DFT results

Calculations on the etch step (*Ge)(*GeCl)(*Si)SiCl + HCl(g) → (*GeCl)(*Si)SiCl2 + *GeH (HCl breaking the Si-Ge back bond) on Si₀.₅Ge₀.₅(100)-(2×1) with one Cl per dimer atom (1.22 nm² surface cell) with RPBE//r²SCAN+rVV10 (remark: not checked against measurements; one random arrangement of the alloy) yield an energy of adsorption before the reaction step (negative if bound) of 0.06 eV and a reaction energy from the separated reactants to the product of 1.02 eV.